According to DFT-PBEsol, a P-for-Si substitution (P_Si) (site 1 of 7) in GeSi7 (No. 6) (1 out of 28) has a substitution energy E_sub of 0.2 eV.

At the DFT-PBEsol level, a Bi-for-Hg substitution (Bi_Hg) in CdHgZn2Se2S2 (No. 6) (1 out of 4) (remark: doubtful) shows a substitution energy E_sub of 1.2 eV.

At the DFT-PBE level, a B-for-N substitution (B_N) in Ti2CN (No. 166) (1 out of 7) (remark: doubtful: it includes the strain energy of another functional's geometry) shows a substitution energy E_sub of 2.7 eV.

According to rev-vdW-DF2, an I-for-Se substitution (I_Se) (next to 3 Sn) in SnGeSe2 (No. 31) (1 out of 16) (remark: doubtful) has a substitution energy E_sub of 0.2 eV.

At the DFT-PBEsol level, Se substituting for S (5-fold site) in Ba2CuHgS4 (P4/mmm) (1 in 16) shows a substitution energy E_sub of 0.1 eV.

According to DFT (r2SCAN), an In-for-Si substitution (In_Si) in tungsten silicide (WSi2) (No. 71) (-0.5% (100) epitaxial strain, dopant fraction 1/18) (remark: doubtful: it includes the strain energy of another functional's geometry) has a substitution energy E_sub of 2.7 eV.

At the AM05 level, a Te-for-Bi substitution (Te_Bi) in intermetallic BaMg2Bi2 (No. 164) (1 out of 12) (remark: doubtful: it includes the strain energy of another functional's geometry) shows a substitution energy E_sub of -0.5 eV.

At the PBE+D3(BJ) level, a Ga-for-Ge substitution (Ga_Ge) (site 1 of 2) in Ge2SiN4 (No. 9) (1 out of 8) (remark: doubtful: it includes the strain energy of another functional's geometry) shows a substitution energy E_sub of 0.5 eV.